Computed values

formula, symmetry, method, remark, "E_mix (ref. Y2BiO2 and Y2AsO2, both I4/mmm) [meV per atom]"
AsBiO4Y4, No. 65, r2SCAN, doubtful: the cell and its end members may not have kept one structure, 11.24